Simulation summary

Crystal  Symmetry  Functional  Atomic volume [Å³ per atom]
Sc2Nb2Al3GaSb4  Cm  MACE-MPA-0 (machine-learned potential)  19.9